r²SCAN with HSE06 band edges run on rhombohedral Ba3 O6 Pt1 Zn1 (space group R-3c), vacant O site, in the growth that favours it most (remark: further charges may be stable) finished: formation energy with the Fermi level at midgap = 1.51 eV
r2SCAN meta-GGA run on full-Heusler Co2MnSi, isolated Al impurity (remark: it replaces Si; with a chemical potential of -1.51 eV for the replaced atom) finished: solution energy E_sol (elemental solute reference) = -1.13 eV